Calculated properties

r²SCAN gives a Zn atom (bonded to 3 O and 1 H; to 4 O without the defect; 1.78 Å from the defect) at an O vacancy holding one H (charge -1; as H on metal; the missing O was bonded to 2 In, 1 Ga and 1 Zn; nearest metals Zn at 1.9 Å, Ga at 2.0 Å, In at 2.6 Å, In at 2.8 Å and Ga at 3.2 Å) in low-density amorphous InGaZnO4 (5.53 g/cm³) (remark: such values missed their lab check; a learned potential made the glass; metals trap two of the electrons, and in HSE06 such forms are almost never as stable as charge +1) a C_Q(⁶⁷Zn) of -24.0 MHz and an EFG asymmetry parameter η of 0.64.